Computed values

crystal, symmetry, case, theory, mean Ag–neighbor distance (4 nearest neighbors) [Å], mean Au–neighbor distance (4 nearest neighbors) [Å]
Ca4AgAuO6, C2/m, 2 + 2 superlattice, r2SCAN, 2.254, 2.207